[r2SCAN+rVV10] wurtzite GaN with 16.7% Gd on the cation sublattice, (0001) film, +1% biaxial strain, one Ga40Gd8N48 SQS (remark: not checked against measurements): basal-plane static dielectric constant at fixed strain = 11.11, ε_33^S (static) = 12.99
[r2SCAN + SOC + Boltzmann transport] CrB-type HfAl [Cmcm, no. 63] (remark: the same calculation in r2SCAN missed its lab check): electron mean free path λ along a at 295 K, from the ρλ product and the phonon-limited resistivity = 4.78 nm, λ_b at 295 K, electron mean free path from (ρλ)_b/ρ_ph,b = 5.15 nm, electron mean free path in the c direction at 295 K, as the ρλ product over the electron-phonon resistivity = 5.71 nm, current-weighted electron mean free path along the a axis at 295 K = 5.50 nm, b-axis electron mean free path at 295 K (current-weighted average) = 5.22 nm, current-weighted electron mean free path along the c axis at 295 K = 6.07 nm
[r2SCAN+rVV10] gaseous AlF2(NMe2): dimerization energy per dimer, negative if bound = -3.12 eV
[DFT (PBEsol)] OH-terminated α-cristobalite SiO2(101) with 4.9 single Si-OH groups per nm², band of the bend of CH bonded to two C and Hf (mixed with the rock of CH3 bonded to N; the 3rd highest in wavenumber of 6 such; 2 modes per cell) at the reacting site after the step O-H* + HfCp(NMe2)3 → O-Hf(C5H5)(NMe2)2* + HNMe2, lateral cell size 1.6 nm² (remark: such values missed their lab check in r2SCAN+rVV10; the product may have lower forms): harmonic vibrational frequency (intensity-weighted average) = 1042 cm-1
[PBE0-D3(BJ) on r2SCAN+rVV10 geometries] amorphous Si40O40N18C10H14 cell representing SiOCN with 11 at.% H, reaction Si-N + H2O → Si-OH + H-N of one molecule with one Si-N bond, one typical site, r(Si–N) = 1.76 Å, CN of attacked Si = 2 O + 2 N, CN of leaving N = 3 Si, θ(Si–N–Si) = 119°, 124° from the reacting bond (remark: the glass is a bond-switching model): calculated band gap at Γ of the host cell before the molecule is added = 6.46 eV, calculated supercell band gap at Γ with the unreacted molecule nearby = 6.46 eV, calculated Γ-point band gap of the cell at the transition state = 6.44 eV, calculated Γ-point electronic gap of the cell in the reaction's final state = 6.38 eV
[PBE0-D3(BJ)/SMD//B3LYP-D4] aqueous cleavage of the Si-O bond of Si((CH2)3NH2)(OH)2-OSiH3 (a cluster model of a low-k film or a silane's monolayer) by OH⁻, plus 3 explicit H2O, etchant conc. 1 M, proceeding associatively (remark: this method missed its lab check): ΔG‡ at 25 °C (maximum rise in G from the reactants or any prior minimum) = 69.5 kJ mol⁻¹, per-bond log10 TST rate (rate in s⁻¹) for 1 M etchant at T = 25 °C = 0.6
[ωB97X-D3(BJ)] gaseous TeS⁺, doublet, cation of: tellurium monosulfide: Te–S interatomic distance = 2.124 Å
[rev-vdW-DF2//r2SCAN+rVV10] bare TiN(100), reaction [C2H6N]* + Mo(PhEt)2 → [C2H6N]Mo(PhEt)* + PhEt (Mo(PhEt)2 = bis(ethylbenzene)molybdenum) at a full inhibitor layer of bis(dimethylamino)dimethylsilane (bound by SiMe2(NMe2)2 → SiC4H12N* + C2H6N*; 1.1 per nm²), less one molecule per cell,, 1.78 nm² cell (remark: not checked against measurements; from a constrained structure, not a true saddle; its electronic state is in doubt; the true top may be higher): activation energy E_a referenced to the adsorbed state = 2.12 eV
[HSE06 ΔSCF on r2SCAN geometries] diamond cubic Si [Fd-3m], S on Si's site next to interstitial F, charge +1, atom: Si with 1 S at 2.30 Å and 3 Si at 2.34 to 2.37 Å, 2.3 Å from the defect (remark: such values missed their lab check; one k-point can split like atoms by about 0.3 eV; the frozen core may make Si's shifts 10 to 20% too large): Si 2p BE shift vs. pristine crystal = 1.12 eV
[DFT (r2SCAN)] trigonal lithium metaniobate, substitutional tantalum on the lithium site: shortest Ta–O separation, defect charge +4 = 1.93 Å, displacement of Ta from the lattice site in charge state +4 = 0.02 Å, shortest Ta–O separation, defect charge +3 = 1.93 Å, displacement of Ta from the lattice site in charge state +3 = 0.05 Å, shortest Ta–O separation, defect charge +2 = 2.00 Å, displacement of Ta from the lattice site in charge state +2 = 1.64 Å
[harmonic transition-state theory on rev-vdW-DF2] the reaction BOH* → OH* + B* on Mo(111) (remark: this method missed its lab check on barriers): log10 of the rate constant of the forward reaction in s⁻¹ at 200 °C = 6.6, log10 of the rate constant of the forward reaction in s⁻¹ at 300 °C = 7.8, log10 of the rate constant of the forward reaction in s⁻¹ at 400 °C = 8.6, log10(k_rev/s⁻¹) at 300 °C, per site at unit coverages = 6.6
[scalar-relativistic LDA] O + Ir system (two neutral atoms in free space), lowest electronic state found, relative to the separated-atom limit (remark: not checked against measurements; lacks spin-orbit coupling, which matters here): pair potential V(r) at r = 1.4 Å = -4.352 eV, pair potential V(r) at r = 1.5 Å = -6.391 eV
[ωB97M-V/SMD//B3LYP-D4] fourth transition state in the aqueous cleavage of the Zr-O bond of Zr(OH)3-OZr(OH)3 (a cluster model of ZrO2) by H2PO4⁻, 3 further explicit waters, etchant at 1 mol/L, a path on which the metal first binds the new group; at this point: Zr-O breaks: Zr-O Wiberg bond order (bond to the leaving group) = 0.03, IAO charge on the central Zr atom = 1.76 e, partial charge on the leaving oxygen from intrinsic atomic orbital analysis = -0.84 e
[DD-r2SCAN] monoclinic HfO2 [P21/c], Pd on Hf's site, net spin 1 μB at charge -3 and 0 μB at charge -4 (remark: it has rearranged away from the named sites; a lower electronic state was found; one vibration describes it poorly; the host also self-traps holes; such values missed their lab check): free-to-bound emission linewidth at 0 K (hole capture in charge state -4) = 0.41 eV
[optB88-vdW//PBE0-D3(BJ)] gas-phase reaction CH3C(NH)NH2 → NH2CNH + CH3 (remark: not checked against measurements): ΔH_rxn at 298 K = 354.5 kJ mol⁻¹
[DFT (PBEsol)] cubic iridium [Fm-3m, no. 225], B substituting for Ir in an off-center position (remark: not checked against measurements): ΔE_f relative to the most stable B site = 0.64 eV
[r2SCAN-D4//ωB97X-D3(BJ)] gas-phase reaction e + HfF3(NH2) → HfF2(NH2) + F⁺ + 2e (remark: not checked against measurements): thermochemical threshold E_th(0 K) = 24.39 eV
[DFT (r2SCAN)] amorphous InGaZnO4 quenched at 270 K/ps, In atom (bonded to 6 O; 2.59 Å from the defect) at interstitial H (charge -1; as a hydroxyl; nearest metals Ga at 2.4 Å, In at 2.6 Å, In at 2.6 Å, Zn at 3.0 Å and Ga at 3.2 Å) (remark: not checked against measurements; a learned potential made the glass; it may ionize in a larger cell; metals trap two of the electrons, and in HSE06 such forms are almost never as stable as charge +1; includes a lasting rearrangement of the glass; without the cell's charged background, about 0.2 eV higher per unit of positive charge; with the core hole its sign may differ): initial-state ΔBE(In 1s) vs. the In mean in the defect-free film = -0.01 eV, initial-state In 1s core-level binding energy shift relative to the same atom in the defect-free structure = 0.16 eV
[ωB97X-D3(BJ)] the gas-phase reaction HfCp2Cl2 + cyclo[OSiH2OSiH2] → Hf(OSiH2OSiH2Cl)Cp2Cl, second reactant: a molecular model of a siloxane ring of two Si; surface modeled: silica: product Hf-Cl distance for the bond that was broken = 4.49 Å, Hf-Cl Mayer BO (cleaved bond, product) = 0.00, r_Hf–O (new bond, product geometry) = 1.99 Å, Mayer's bond order for the new hafnium-oxygen bond in the reaction product = 0.90, r_Si–Cl (new bond, product geometry) = 2.07 Å, Mayer's bond order for the new silicon-chlorine bond in the reaction product = 1.08
[PBE0-D3(BJ)/SMD//B3LYP-D4 with no outer waters] aqueous conversion of [MoO2(C6H5O)(OH)(H2O)2] (distorted octahedral, singlet, ligand bound by 1 phenolic O) to [MoO2(C6H5O)(OH)] (tetrahedral, singlet, ligand bound by 1 phenolic O), balanced by liquid water; ligand, in any protonation state: phenolate (remark: not checked against measurements): change in standard Gibbs free energy at 25 °C = -12.6 kJ mol⁻¹
[PBE0-D3(BJ)//ωB97X-D3(BJ)] gas-phase dissociative electron attachment e⁻ + V(OiPr)3 → V(OiPr)2⁻ + OiPr (remark: not checked against measurements): thermochemical threshold E_th(0 K) = 3.21 eV
[rev-vdW-DF2//r2SCAN+rVV10] hydroxylated (0001) surface of α-Al2O3, carrying 15.3 bridging OH per nm², with 5.8 HF per nm² adsorbed, reaction HF(g) → HF(surface, split or whole), lateral cell area of 1.37 nm² (remark: not checked against measurements; a rebuilt layer, which a real surface needn't reach): cumulative average reaction energy up to this coverage, starting from zero = -1.23 eV, ΔE_r averaged over the coverage interval starting at 4.4 nm⁻² and ending at this coverage = -1.14 eV
[rev-vdW-DF2//r2SCAN+rVV10] fluorinated m-ZrO2(-111) with 18.0 F/nm², reaction ZrBr* + F* + HBr(g) → ZrBr2* + HF(g) at a top Zr atom (originally bonded to already come out onto the surface, 6.4 Å from its site, and has 6 F), 1.33 nm² cell of a rebuilt version of the surface (remark: not checked against measurements; a state may be metastable; the surface has many rebuilt forms, and lower ones may exist; the surface is metastable, as it has a lower form): ΔE of ligand uptake = 0.27 eV
[ωB97M-V//ωB97X-D3(BJ)] reaction TaF⁺(g) → Ta(g) + F⁺(g) (remark: not checked against measurements; includes a large, rough spin-orbit shift; an atom's spin-orbit lowering may be too small): 0 K dissociation energy = 15.60 eV